DFT results

formula & theory & result \\
\hline
Σ7(123) grain boundary in Mo, second form, with C for its tight atom & r2SCAN (VASP, on a learned potential's structure, cutoff ev: 450, mesh ang: 32, semicore: True) & per-defect segregation energy -2.92 eV \\
a Σ3 twist (110) grain boundary in Mo with O in hole 1 & r2SCAN & per-defect segregation energy -1.61 eV; grain boundary energy -0.52 J/m²; GB expansion e_GB 0.312 Å; RA 1.157 fΩ m² \\